Computed values

minrecordite (CaZn(CO3)2) by r²SCAN+rVV10 => volume 10.6 Å³/atom
orthorhombic Ti2Nb3B6(001) slab in No. 38 by the study of adsorption in HSE06 (starting from r²SCAN's structures) => adsorption energy of H by HSE06 -1.18 eV
Nb15MoB16 in Cmm2 by r2SCAN meta-GGA => energy of formation -0.83 eV/atom
tetragonal Ba2Zn in No. 139 by vdW-DF3-opt2 => volume 41.0 Å³/atom
cubic Nb6OsPd(111) slab in No. 200 by r2SCAN meta-GGA => surface energy 2.73 J/m2
rhombohedral Ba3Mo2O9 in No. 167 by r2SCAN meta-GGA => calculated band gap 3.13 eV
monoclinic AsSe2 in No. 12 by HSE06 hybrid DFT => calculated least direct gap 0.99 eV, calculated band gap with spin-orbit coupling 0.94 eV
tetragonal Hf4CoAg in No. 123 by DFT (PBEsol) (remark: the magnetic order is undecided) => net moment 0.00 μB/atom
monoclinic Ag2CdSiTe3Se(010) slab in No. 8 by the study of adsorption in HSE06 (starting from r²SCAN+rVV10's structures) => adsorption energy of S by HSE06 0.23 eV
elpasolite Cs2LiYCl6 in Fm-3m by r2SCAN meta-GGA => energy of formation -2.46 eV/atom
triclinic Sr3Ga4O9 in No. 2 by HSE06 hybrid DFT => calculated least direct gap 4.70 eV
hexagonal Al7C3N3(0001) slab in No. 186 by the study of adsorption in BEEF-vdW (on RPBE's structures) => spread of the adsorption energy of Cl over BEEF-vdW's ensemble 0.32 eV
ScGe3 in Cmcm, (131) surface by r²SCAN+rVV10 => surface energy 1.17 J/m2
rhombohedral TlNdTe2 in No. 166 by r²SCAN+rVV10 => energy of formation -1.25 eV/atom
Ba2TaS4 in I4/mmm by r²SCAN+rVV10 => bulk modulus 71 GPa
tetragonal HfZrSb in No. 139 by r2SCAN meta-GGA => density 9.71 g/cm³, energy above competing phases -5 meV/atom, cohesive energy 5.52 eV/atom, states at Fermi level 0.57 per eV per atom
hexagonal BaPt2In3 in No. 191 by r2SCAN meta-GGA => bulk modulus 79 GPa
hexagonal TmRh6Si4 in No. 187 by r2SCAN meta-GGA => density 9.51 g/cm³, energy above competing phases -37 meV/atom, states at Fermi level 0.32 per eV per atom
thiospinel nickel cobalt sulfide by r²SCAN+rVV10 => net moment 0.00 μB/atom
GaAlAsP in I212121 by the study of doping limits (r²SCAN+rVV10, against HSE06's band edges) => p-type doping limit above the valence-band top -0.40 eV, n-type doping limit below the conduction-band bottom -0.294 eV
post-perovskite NaIrO3 by r²SCAN+rVV10 => density 7.97 g/cm³, energy above competing phases -11 meV/atom, cohesive energy 4.67 eV/atom, states at Fermi level 0.46 per eV per atom
YScO3 in Pnma, no spin by r²SCAN+U+rVV10 => calculated least direct gap 5.06 eV
orthorhombic LaSc7Al24N32 in No. 35 by r²SCANh => calculated band gap with spin-orbit coupling 3.61 eV, density 3.48 g/cm³, energy above competing phases 239 meV/atom
hexagonal Ta3V7Si6 in No. 189 by r2SCAN meta-GGA => volume 13.9 Å³/atom